DFT results

crystal & symmetry & case & functional & volume [Å3/atom] \\
\hline
Ti$_4$Fe & I4/m & -0.8% equibiaxial strain in (001) & EAM (force field) & 16.1 \\
LaPd$_4$Zn$_2$ & I4/mmm & - & PET-OMat-S (machine-learned potential) & 17.6 \\
Ba$_4$ZnCd & Cmmm & - & PBEsol & 42.1 \\
ZrAl3-type Pd$_3$In & I4/mmm & - & HSE06 & 16.0 \\
InAl$_2$NSb$_2$ & Cm & - & MS-B86bl & 23.1 \\
PtAu$_4$ & I4/m & -0.75% equibiaxial strain in (100) & EAM (force field) & 17.3 \\
Hf$_7$Ir & I4/mmm & - & PBEsol & 20.0 \\
CdHg$_4$Se$_3$Te$_2$ & Imm2 & +1.6% equibiaxial strain in (001) & PBEsol & 31.2 \\